HSE06 gives the (110) surface plane of wurtzite-derived Mg$_2$N$_3$Sb (film 15.4 angstroms in thickness) a valence band maximum below the vacuum level of 6.16 eV.

rVV10 gives a 2D slab of Ga$_4$SSe$_3$ in Pmc2$_1$, #26 (1-layer slab) (remark: doubtful) a valence band maximum below the vacuum level of 6.08 eV.

r2SCAN gives the (11$\bar{2}$0) surface plane of Br$_3$LiSn in R3c, #161 (film 10.8 angstroms in thickness) a valence band maximum below the vacuum level of 6.52 eV.

PBEsol gives the (11$\bar{2}$0) surface plane of Mg$_2$S$_2$Te$_3$Zn$_3$ in R3m, #160 (film 8.4 angstroms in thickness) a valence band maximum below the vacuum level of 5.60 eV.

r2SCAN gives the (100) surface of In2Ga3AsSb4 in Imm2 (6.6 Å film) a valence band maximum below the vacuum level of 4.71 eV.

HSE12s gives the (11-20) surface of Pd2TeSe6 in P-31m (13.4 Å film) a valence band maximum below the vacuum level of 5.46 eV.

PBEsol predicts that the point defect F$_{Cl}$ in a sheet of Cl$_2$Se$_2$Zr (8.33% F doping) has a valence band maximum below the vacuum level of 5.86 eV.

HSE06 predicts that the (001) surface plane of In$_2$Se in C2/m, #12 (film 12.2 angstroms in thickness) has a valence band maximum below the vacuum level of 4.29 eV.

HSE12 gives the (11$\bar{2}$0) surface plane of FrLuS$_2$ in P6$_3$/mmc, #194 (film 7.9 angstroms in thickness) a valence band maximum below the vacuum level of 4.80 eV.

BEEF-vdW gives the (010) surface plane of Cd$_4$Se$_2$Te$_3$Zn in Imm2, #44 (film 4.4 angstroms in thickness) a valence band maximum below the vacuum level of 5.60 eV.

r2SCAN+rVV10 gives the (110) surface of Al2GeSe in I-42d (10.1 Å film) a valence band maximum below the vacuum level of 5.22 eV.

sX-LDA gives the (11$\bar{2}$0) surface plane of C$_3$Ca$_3$Se in P$\bar{6}$m2, #187 (film 4.0 angstroms in thickness) a valence band maximum below the vacuum level of 3.28 eV.

HSE06 predicts that the (11$\bar{2}$0) surface plane of Be$_2$MgP$_2$ in P$\bar{3}$m1, #164 (film 10.9 angstroms in thickness) has a valence band maximum below the vacuum level of 5.12 eV.

r2SCAN gives the (100) surface plane of HfO$_6$ScTa in P4$_2$nm, #102 (film 4.8 angstroms in thickness) a valence band maximum below the vacuum level of 8.03 eV.

r2SCAN gives the (0001) surface of GeSi5 in R32 (12.7 Å film, hydrogen-capped) a valence band maximum below the vacuum level of 4.60 eV.

r2SCAN+D3(BJ) gives a 2D slab of HfPt$_4$S$_4$Se$_6$ in Cm, #8 (1-layer slab) a valence band maximum below the vacuum level of 5.52 eV.

r2SCAN gives the (100) surface plane of As$_2$BGa$_2$Sb in Imm2, #44 (film 9.7 angstroms in thickness) a valence band maximum below the vacuum level of 5.26 eV.

HSEsol predicts that the (100) surface plane of As$_2$GaIn$_2$Sb in I$\bar{4}$m2, #119 (film 6.4 angstroms in thickness) has a valence band maximum below the vacuum level of 4.98 eV.

LDA predicts that the (100) surface plane of CsI$_3$Yb in Pnma, #62 (film 8.6 angstroms in thickness) (remark: 4f levels left out) has a valence band maximum below the vacuum level of 6.30 eV.

PBEsol gives the (100) surface plane of GeMg$_2$O$_8$Sn$_2$ in C2/m, #12 (film 10.0 angstroms in thickness) a valence band maximum below the vacuum level of 6.90 eV.

PBEsol gives the (100) surface plane of AgAl$_2$CuSe$_4$ in I$\bar{4}$2m, #121 (film 11.2 angstroms in thickness) a valence band maximum below the vacuum level of 5.52 eV.

r2SCAN predicts that the (11$\bar{2}$0) surface plane of Al$_3$InN$_2$P$_2$ in P3m1, #156 (film 7.0 angstroms in thickness) has a valence band maximum below the vacuum level of 5.19 eV.

HISS+SOC predicts that the (110) surface of Sr2SbBr in I41/amd (9.2 Å film) has a valence band maximum below the vacuum level of 3.92 eV.

r2SCAN+D3(BJ) predicts that a 2D slab of MoNbS$_3$Se in Cm, #8 (1-layer slab) has a valence band maximum below the vacuum level of 5.96 eV.